V2Te2O7F2 (P-1) | HSE | computed E_gap: 3.58 eV
YInS3 (P2_1/m) | HSE | computed E_gap: 3.00 eV
K3Ce3PuO8 (R-3m) | HSE | computed E_gap: 1.97 eV
Y2Pt3GeSi4 (P-4m2) | HSE | computed E_gap: 0.00 eV
Fe3RuIr4 (Pmma) | HSE | computed E_gap: 0.00 eV
C6H9IS3 (P-1) | HSE | computed E_gap: 3.71 eV
Li3CrCl6 (R-3) | HSE | computed E_gap: 4.13 eV
ScZr2Fe9 (R-3m) | r²SCAN | computed E_gap: 0.00 eV